Computed values

- Sr2IrInO6 [No. 12]: DFT (PBEsol) N(E) within ~0.2 eV of EF 0.489 states/eV per atom, spin polarisation near the Fermi level -74.48 %, maximum spin magnetic moment on a single atom 1.076 Bohr magnetons